Computed values

At the r2SCAN level, MoNi9Ga2 in P4/mmm shows a net magnetization of 0.00 μB/atom.
At the r2SCAN+U level, Ca5V3O12 in Pnma (remark: the magnetic order is undecided) shows a net magnetization of 0.05 μB/atom.
At the r2SCAN level, Ag2AlBSe4 in I-4 shows a net magnetization of 0.00 μB/atom.
At the r2SCAN level, CaCo2Ni3 in Cmmm shows a net magnetization of 0.84 μB/atom.